r²SCAN on r²SCAN+rVV10 geometries gives a Ru atom (in O3Ru; bonded to 3 O, and to 2 Si of the surface) of reacted RuO4 (split into O2Ru (on Si) and 2 × O (on Si)) on Si(100)-(2×1) with two H atoms per dimer, one at each end (θ = 0.85 nm⁻²) (remark: other products may be lower) an atoms-in-molecules (AIM) charge on Ru in the ground state of 0.17 e.

r²SCAN on r²SCAN+rVV10 geometries predicts that a surface Ru atom (bonded to 2 H and 9 Ru, and to C of the adsorbate; 0.1 Å above the adsorbate-free surface's top heavy atom) beside reacted C2H2 (turned into C2H3 (with H from the slab, on Ru)) on Ru(0001) with 1 ML of H in fcc sites (θ = 0.99 nm⁻²) (remark: other products may be lower) has an atoms-in-molecules (AIM) charge on Ru in the ground state of 0.26 e and a final-state Bader charge of Ru, including the core-hole charge of -0.08 e.